First-principles data

Crystal  Space group  System  Method  Remark  Result
LiCo₆Ge₆  P6/mmm  r2SCAN structure  HSE06  -  Fermi velocity averaged over the Fermi surface 7.13 ×10⁵ m/s
substrate-free Hf₀.₅Zr₀.₅O₂ film 6 cation layers thick, cut parallel to the (001) plane of the tetragonal P42/nmc crystal  -  indexed on a 3.6 × 3.6 × 5.2 Å cell, Hf and Zr in alternate planes, with 2 HF taken up on each face per 26 Å² cell  r²SCAN+rVV10  not checked against measurements; it may have no barrier to the lower form; only metastable  cation-plane spacing d(1–2), numbered from the outermost plane, mean of top and bottom 2.779 Å; cation-plane spacing d(2–3), numbered from the outermost plane, mean of top and bottom 2.562 Å; cation-plane spacing d(3–4), numbered from the outermost plane, mean of top and bottom 2.569 Å
monoclinic ZrO2  P21/c  interstitial H next to interstitial H, charge -1, spin 1/2, about C1 symmetry, nucleus: Zr with 7 O at 2.05 to 2.28 Å, 5.72 Å from the atom with the most spin  PBEsol on HSE06 geometries  hardly checked against measurements for such a metal; this charge is never the stable one; much of the isotropic part may be the PAW potential's error; the isotropic part is numerically unsure by about 3 MHz; the orbital term is left out, and may be large; the isotropic part lacks core polarization  ⁹¹Zr isotropic hyperfine coupling constant -7.02 MHz
Ta in place of Hf at the 180° domain wall on (010) in polar orthorhombic (Pca21) HfO2  -  with the tetragonal pattern kept and the polar layers in register, charge +1, defect at (0, 0, 0) of the non-polar parent's cell, one defect per 53 Å² of wall  r²SCAN on r²SCAN+rVV10 geometries  not checked against measurements; uncorrected for its images' field, which can attract the wall  energy of attraction between the defect and the domain wall (negative if they repel) 0.211 eV; magnitude of ΔE between the domains on either side of the wall 0.000 eV
Gd-substituted polar orthorhombic ZrO₂ with Gd on 6.25% of cation sites and 1.56% of the O sites vacant to compensate it  -  (001) film at 0% biaxial strain, one quasi-random Zr30Gd2O63 cell, uniform polarization reversal with oxygen crossing the cation planes, through Pbcm  PBEsol  the same calculation in r2SCAN+rVV10 missed its lab check; real films switch at far lower fields  intrinsic E_c from the steepest slope of the path (forward) 16.4 MV/cm; theoretical intrinsic coercivity from the steepest slope of the polarization-reversal path, backward 15.0 MV/cm
gaseous MoCpH(CO)2⁺  -  doublet, cation of: dicarbonyl(cyclopentadienyl)hydridomolybdenum  ωB97X-D3(BJ)  -  shortest centre–ligand Mo–C bond distance 2.064 Å; longest center-to-ligand Mo–C distance 2.318 Å; Mo(center)–H(ligand) distance 1.658 Å; C–Mo–C valence angle 93 deg; carbon–molybdenum–cyclopentadienyl angle 130 deg; C-Mo-H bond angle 71 deg
clean W(110)  -  HfCl4 adsorbed on a full inhibitor layer of pyrrole (bound by pyrrole → C4H4N* + ½ H2; 4.7 per nm²), 1.48 nm² cell  optB88-vdW//r²SCAN+rVV10  not checked against measurements  molecular adsorption energy (negative if bound) -0.76 eV
gaseous RuCp(SiH3)(CO)2  -  name: dicarbonyl(cyclopentadienyl)(silyl)ruthenium  ωB97X-D3(BJ)  -  E_ZPE 3.522 eV